Calculated properties

MnZrO3 (R3c) by PET-OMat-S (machine-learned potential) => bulk modulus K 160 GPa
SnRh₁₀Ge₅ (Pm), +3% biaxial strain in the (001) plane by HSE => computed energy gap 0.00 eV
SbGa₃N₂P₂ (P3m1) by MS-B86bl => density of electronic states g(E) within roughly 0.2 eV on either side of the Fermi level 0.205 states/eV per atom
InSnO₄ (I-4m2), -3.6% biaxial strain in the (110) plane, other dimensions held by r²SCAN (remark: doubtful) => strain energy per atom 34.44 meV atom⁻¹
ReTe2 (P-6m2), on the lattice of WTe2 by GGA-PBEsol => computed energy gap 0.00 eV
PtTa₅ (C2/m) by GGA-PBEsol => density of electronic states g(E) within roughly 0.2 eV on either side of the Fermi level 0.660 states/eV per atom
WPd2NiGe2 (P-4m2) by MGGAC => density of electronic states g(E) within roughly 0.2 eV on either side of the Fermi level 0.955 states/eV per atom
AlCl₃ (R-3), on the lattice of CoCl3 by rev-vdW-DF2 => bulk modulus K 42 GPa
1T-TaSe₂ by r²SCAN+D3(BJ) => mass density 8.509 g/cm^3, average nearest-neighbor distance 2.592 Å, lattice parameter a 3.485 Å, unit cell dimension c 6.286 Å, avg. NN distance at the Ta site (6 neighbors) 2.592 Å; vs measured: density 8.569 g/cm³ (1T), a = 3.48 Å (CdI2 type)
NbIr2 (C2/m) by GGA-PBEsol => formation energy from the elements -0.41 eV atom⁻¹
MnSe (P6₃/mmc) by DFT-LDA (remark: not the ground state) => net magnetization 1.46 Bohr magnetons per atom
Cu₆IrNi (P4/mmm), +2% biaxial strain in the (001) plane by AM05 => computed energy gap 0.00 eV